DFT results

pyrite-type platinum diantimonide (space group Pa-3, no. 205) (-1.5% equibiaxial strain in (001)) was studied in HSE06, where its energy relative to the unstrained structure equals 9.556 meV atom⁻¹ and its mean in-plane stress σ$_{∥}$ (positive = tensile) equals -4.666 GPa.

Within PBEsol, cassiterite (tin(IV) oxide) (-1.2% axial strain in the [100] direction) is found to have an energy relative to the unstrained structure of 0.616 meV atom⁻¹ and a uniaxial stress (+ tensile, − compressive) of -1.233 GPa.